First-principles data

Formula	Symmetry	Case	Functional	Remark	Energy of formation [eV]
GaAl6BN8	F-43m	neutral native gallium interstitial, 32-atom simulation cell, with respect to the elemental phases	DFT (LDA)	doubtful: it includes the strain energy of another functional's geometry	4.88